Calculated properties

formula & space group & case & method & remark & result & measured \\
\hline
ZrTi2Ga4 & I4/mmm & - & HSE06 & - & theoretical band gap 0.0 eV & - \\
HfNbSi2C4 & P3m1 & - & HSE06 & without LO-TO splitting & highest Γ-point phonon frequency 828 cm⁻¹ & - \\
trigonal Hg$_3$Cd$_5$S$_8$ & P3m1, No. 156 & -1% (0001) biaxial strain & PBEsol & without LO-TO splitting & highest Γ-point phonon frequency 297 cm⁻¹ & - \\
Ba3PbSbSe2Br & Immm & - & r2SCAN & doubtful: the cell and its end members may not have kept one structure & Ba$_4$SbSe$_2$Br–Pb$_4$SbSe$_2$Br mixing energy (I4/mmm endmembers as reference) 8.347 meV atom⁻¹ & - \\
trigonal ZnHgCd$_2$S$_4$ & P3m1, No. 156 & - & r2SCAN+D3(BJ) & - & m$_h$* (harmonic average over directions) 0.341 mₑ & - \\
tetragonal Ti$_2$N$_2$O & I4/mmm, No. 139 & - & DD-r2SCANH & - & theoretical direct band gap 2.247 eV & - \\
rhombohedral Al$_2$GaBN$_4$ & R3m, No. 160 & - & PET-OMat-S (machine-learned potential) & - & stiffness matrix element C44 100.7 GPa; VRH Poisson's ratio 0.314; empirically predicted hardness H$_V$ 13.32 GPa; polycrystalline longitudinal sound velocity 8.958 km s⁻¹; transverse acoustic velocity v$_T$ in polycrystalline form 4.668 km s⁻¹; Debye temperature from elastic constants 727.4 K & - \\
Mg4AuAl & I422 & - & LDA & - & electronic density of states near the Fermi level (within about 0.2 eV) 0.385 states/eV per atom & - \\
zinc-blende SiGe & F$\bar{4}$3m, No. 216 & uniaxial strain ∥ [110]: +0.75% & HSE06 & - & theoretical direct band gap 2.517 eV & - \\
GeSi7 & Pmm2 & - & PET-OMAD-S (machine-learned potential) & without LO-TO splitting & highest Γ-point phonon frequency 498 cm⁻¹ & - \\
Ti6Nb3NiPd2 & Cmmm & +1.12% shear strain between [100] and [001] & HSE06 & - & electronic density of states near the Fermi level (within about 0.4 eV) 0.744 states/eV per atom; strain energy 0.418 meV atom⁻¹; shearing stress 0.736 GPa & - \\
rhombohedral GaIn$_3$Se$_3$S & R3m, No. 160 & - & r2SCAN+D3(BJ) & - & lowest Γ-point phonon frequency excluding acoustic modes (imaginary reported as negative) 17.89 cm⁻¹ & - \\
trigonal TlSiS$_3$ & P$\bar{3}$1m, No. 162 & - & LDA & - & lowest Γ-point phonon frequency excluding acoustic modes (imaginary reported as negative) 24.01 cm⁻¹ & - \\
rhombohedral Cu$_2$LaSi & R$\bar{3}$m, No. 166 & - & HISS & - & Debye temperature from elastic constants 322.9 K & - \\
trigonal SnTaZrS$_6$ & P3m1, No. 156 & in the unit cell of ZrTaSnSe$_6$ & rVV10 & - & electronic density of states near the Fermi level (within about 0.2 eV) 0.363 states/eV per atom & - \\
La2PtPdP2 & P-6m2 & +1% biaxial strain in the (0001) plane & SOGGA & - & atomic volume 20 Å³/atom & - \\
orthorhombic CdCaBaO$_3$ & Cmcm, No. 63 & - & TASK & - & conduction-band effective mass 0.56 mₑ & - \\
VCr2SiC4 & P3m1 & - & r2SCAN & - & lowest Γ-point phonon frequency excluding acoustic modes (imaginary reported as negative) 124.2 cm⁻¹ & - \\
triclinic ZnSiO$_3$ & P$\bar{1}$, No. 2 & - & MACE-MPA-0 (machine-learned potential) & - & heat of formation -2.3 eV/atom & ZnSiO3 (phase not stated): formation enthalpy = -1263 kJ/mol (298 K) \\
cubic NbCuF$_6$ & Fm$\bar{3}$m, No. 225 & - & r2SCAN & - & heat of formation -2.8 eV/atom & - \\
Ba2AuAs & Fm-3m & on the lattice of Ba2AuSb & r2SCAN & - & theoretical band gap 0.9 eV & - \\
orthorhombic IrPt & Pmmn, No. 59 & - & BEEF-vdW & - & electronic density of states near the Fermi level (within about 0.2 eV) 1.240 states/eV per atom; average electron speed at the Fermi level 3.662 10⁵ m/s; intraband plasma frequency ω$_p$ (isotropic average) 6.528 eV; orientationally averaged ρλ figure of merit 5.734 10⁻¹⁶ Ω m² & - \\
tetragonal Ni$_2$PtMo & I$\bar{4}$m2, No. 119 & - & PBEsol & - & bulk resistivity at room temperature 24 μΩ cm & - \\
tetragonal Zn$_4$MgSSe$_4$ & I$\bar{4}$m2, No. 119 & uniaxial strain ∥ [001]: +1% & LDA & - & strain energy 0.339 meV atom⁻¹; axial stress under uniaxial loading (tensile positive) 0.491 GPa & - \\
tetragonal Al$_2$BaGe$_2$ & I4/mmm, No. 139 & - & r2SCAN & doubtful: it relaxed to a cell whose proportions differ from the given one's by over 8% & theoretical band gap 0.0 eV & - \\
rhombohedral ZnMgS$_2$ & R3m, No. 160 & -3% (0001) biaxial strain & r2SCAN & - & a-axis length 3.783 Å; c lattice constant 19.57 Å; crystallographic density D$_x$ 3.159 g/cm³; mean nearest-neighbor separation 2.337 Å; shortest center-to-vertex distance in the Mg coordination polyhedron 2.379 Å; first-shell Mg bond distance (max.) 2.442 Å & - \\
Cu2SnSiS4 & I-42m & - & rMS-RPBEl & doubtful: it includes the strain energy of another functional's geometry & heat of formation -0.3 eV/atom & - \\
ilmenite-type MnCoO$_3$ & - & - & optPBE-vdW & - & electronic density of states near the Fermi level (within about 0.2 eV) 0.594 states/eV per atom; largest atomic spin magnetic moment 2.597 Bohr magnetons & - \\
orthorhombic Pd$_3$Pt & Cmmm, No. 65 & - & LDA & - & lowest Γ-point phonon frequency excluding acoustic modes (imaginary reported as negative) 107.0 cm⁻¹ & - \\
monoclinic AgYS$_2$ & P2/m, No. 10 & - & r2SCAN & - & m$_h$* (harmonic average over directions) 0.445 mₑ & - \\
tetragonal Co$_2$LaGeP & I4mm, No. 107 & - & PBEsol+DMFT & - & theoretical band gap 0.0 eV & - \\
tetragonal Sn$_2$ZnZr & P4/mmm, No. 123 & - & HSE06 & - & heat of formation -0.2 eV/atom & - \\